{"formula": "Ta5B6", "sg": "Cmmm", "case": "(101) surface", "xc": "DFT (r2SCAN)", "specific surface energy [J m-2]": 3.09}
{"formula": "Zn5Hf3", "sg": "#63", "case": "(1 0 0) slab", "xc": "DFT (r2SCAN)", "specific surface energy [J m-2]": 1.87}